[DFT-PBEsol] tetragonal In2AsN (#115): a = 3.900 Å, c = 5.561 Å
[DFT-PBEsol] L12 NbCo3 (Pm-3m): a = 3.591 Å, crystal density = 9.675 g/cc, mean nearest-neighbor separation = 2.539 Å, minimum nearest-neighbour distance = 2.539 Å
[rVV10] trigonal Y2Ge2Te5 (#164), Al_{Ge}, on 1 of 8 sublattice sites: a = 4.354 Å, c = 17.57 Å, average bond length at the dopant site (6 nearest neighbors) = 3.011 Å, relative change in mean atomic volume = -0.413 %
[DFT-PBEsol] orthorhombic PdNiSi2 (#31): a = 3.396 Å, b = 5.363 Å, c = 5.823 Å, crystal density = 6.928 g/cc, mean nearest-neighbor separation = 2.333 Å, minimum nearest-neighbour distance = 2.332 Å
[DFT-PBEsol] ReRu (P3m1), Pt substituting for Ru (site 3 of 5), 6.67% Pt: a = 2.727 Å, c = 21.71 Å, average bond length at the dopant site (12 nearest neighbors) = 2.709 Å, relative change in mean atomic volume = 0.300 %
[DFT-PBEsol] triclinic ordered WGe0.8Si1.2 (#1): a = 3.246 Å, b = 6.495 Å, c = 10.27 Å
[DFT-PBE] tetragonal ordered Cs0.5Rb0.5Cl0.5Br0.5 (#123): a = 4.969 Å, c = 7.133 Å, crystal density = 3.146 g/cc, mean nearest-neighbor separation = 3.514 Å, mean bond length at the Cs site for 6-fold coordination = 3.531 Å, mean bond length at the Rb site for 6-fold coordination = 3.531 Å
[DFT-PBE] h-barium titanium oxide: a = 5.784 Å, c = 14.09 Å; vs expt.: a = 5.735, c = 14.05 Å (hexagonal)
[DFT-PBE] CaF2 (Fm-3m): a = 5.516 Å; vs expt.: a = 5.46 Å (fluorite, 298 K)
[DFT-PBEsol] rhombohedral CuZn (#166), Ga_{Zn}, on 1 of 16 sublattice sites: a = 2.621 Å, c = 12.51 Å, average bond length at the dopant site (12 nearest neighbors) = 2.608 Å, relative change in mean atomic volume = 0.360 %
[DFT-PBEsol] PaIr3 (P4/mmm), Ni substituting for Ir (site 2 of 2), under +2.4% of biaxial strain in the (001) plane, 1 in 24: a = 4.134 Å, c = 3.938 Å, average bond length at the dopant site (12 nearest neighbors) = 2.862 Å, relative change in mean atomic volume = -0.435 %
[DFT-PBE] cubic Mg2CoO4 (#227), Ni_{Co}, on 1 of 4 sublattice sites: a = 8.409 Å, average bond length at the dopant site (4 nearest neighbors) = 1.858 Å, relative change in mean atomic volume = 0.061 %
[PBE+D3(BJ)] PtTe2 (P-3m1), Sb substituting for Te, 5.56% Sb: a = 4.048 Å, c = 5.079 Å, average bond length at the dopant site (3 nearest neighbors) = 2.700 Å, relative change in mean atomic volume = -0.578 %
[DFT-PBEsol] tetragonal Mg3Ag13 (#99), Cd_{Ag} (site 8 of 9), on 1 of 26 sublattice sites: a = 4.075 Å, c = 16.34 Å, average bond length at the dopant site (12 nearest neighbors) = 2.919 Å, relative change in mean atomic volume = 0.659 %
[DFT-PBEsol] CrB-type calcium monosilicide (#63), Ga_{Si}, doped with 6.25% gallium: a = 4.479 Å, b = 10.67 Å, c = 3.891 Å, average bond length at the dopant site (2 nearest neighbors) = 2.502 Å, relative change in mean atomic volume = 0.724 %
[DFT-PBEsol] monoclinic ordered In0.5Ga0.5As (#8): a = 13.78 Å, b = 4.156 Å, c = 7.219 Å, crystal density = 5.455 g/cc, mean nearest-neighbor separation = 2.505 Å, conventional-cell β = 99.92 degrees
[DFT-PBE] rock-salt lead monotelluride, Sb_{Pb}, on 1 of 16 sublattice sites: a = 6.547 Å, average bond length at the dopant site (6 nearest neighbors) = 3.191 Å, relative change in mean atomic volume = -0.671 %
[DFT-PBEsol] monoclinic SrGa2As2 (#10), Zn_{Ga} (site 3 of 4), doped with 12.5% zinc: a = 9.464 Å, b = 4.076 Å, c = 12.51 Å, average bond length at the dopant site (4 nearest neighbors) = 2.469 Å, relative change in mean atomic volume = -0.438 %
[DFT-PBE] trigonal In2AlPAs2 (#156): a = 4.212 Å, c = 10.32 Å
[DFT-PBE] rhombohedral Hf5C2N3 (#166): a = 3.245 Å, c = 39.60 Å, crystal density = 13.22 g/cc, mean nearest-neighbor separation = 2.276 Å, minimum nearest-neighbour distance = 2.262 Å
[DFT-PBEsol] Pb2MgSeTe2 (P3m1): a = 4.330 Å, c = 10.74 Å
[PBE+D3(BJ)] monoclinic ordered InSe0.5S0.5 (#11): a = 4.404 Å, b = 4.045 Å, c = 10.97 Å, crystal density = 5.791 g/cc, mean nearest-neighbor separation = 2.617 Å, conventional-cell β = 91.11 degrees
[DFT-PBE] monoclinic ordered PbZr0.5Ti0.5O3 (#6): a = 4.034 Å, b = 7.987 Å, c = 4.451 Å
[DFT-PBE] trigonal Na2LiF3 (#164): a = 3.182 Å, c = 7.876 Å
[DFT-PBE] tetragonal ordered K0.5Na0.5Au (#123): a = 3.779 Å, c = 7.536 Å, crystal density = 7.035 g/cc, mean nearest-neighbor separation = 3.167 Å, minimum nearest-neighbour distance = 3.051 Å
[PBE+D3(BJ)] trigonal ordered WS1.5Se0.5 (#164), As_{S} (site 2 of 3), doped with 16.7% arsenic: a = 3.178 Å, c = 24.80 Å, average bond length at the dopant site (3 nearest neighbors) = 2.631 Å, relative change in mean atomic volume = 0.377 %
[DFT-PBEsol] rock-salt MgSe (Fm-3m): a = 5.448 Å; vs expt.: a = 5.45 Å (rock-salt, 298 K)
[DFT-PBEsol] rhombohedral CoNiSi4 (#166), Pt_{Co}, on 1 of 4 sublattice sites: a = 3.816 Å, c = 18.70 Å, average bond length at the dopant site (8 nearest neighbors) = 2.438 Å, relative change in mean atomic volume = 3.536 %
[DFT (LDA)] trigonal La3YO6 (#156), Cl_{O} (site 3 of 6), on 1 of 18 sublattice sites: a = 3.857 Å, c = 11.94 Å, average bond length at the dopant site (6 nearest neighbors) = 2.887 Å, relative change in mean atomic volume = 3.182 %
[DFT-PBEsol] Hf2TiNiSi8 (Pm): a = 6.959 Å, b = 3.564 Å, c = 7.534 Å
[DFT-PBEsol] Ag2CuSb (Pmn21): a = 4.579 Å, b = 5.156 Å, c = 5.858 Å, crystal density = 9.630 g/cc, mean nearest-neighbor separation = 2.801 Å, minimum nearest-neighbour distance = 2.779 Å
[DFT-r2SCAN] trigonal ordered InAs0.5Sb0.5 (#156): a = 4.469 Å, c = 7.363 Å, crystal density = 5.558 g/cc, mean nearest-neighbor separation = 2.700 Å, minimum nearest-neighbour distance = 2.654 Å